DFT results

Br-covered Ir(100) at a coverage of 3.4 Br atoms/nm², starting from the clean surface, simulation cell with a 1.18 nm² cross-section parallel to the surface
functional: r2SCAN+rVV10
remark: from a provisional projection
mean Br-Ir ICOHP for added Br bonded to 2 Ir: -2.32 eV
ICOBI bond index of the Br–Ir bonds, averaged over added Br with Ir coordination number 2: 0.37